DFT results

Compound & Case & Theory & Remark & Stable charge state across the In$_{0.5}$Ga$_{0.5}$As band gap [e] \\
\hline
regular As-As bond with added NH near the interface of Al2O3 on As-terminated In0.5Ga0.5As(001) & 1.2 Å deep in In$_{0.5}$Ga$_{0.5}$As, interface 1, top As-terminated In$_{0.5}$Ga$_{0.5}$As(001)/Al$_2$O$_3$ interface & r2SCAN & one site in one model; shallow levels aren't counted; a lower structure may be missing; includes a wider rearrangement of the stack & 0.00 \\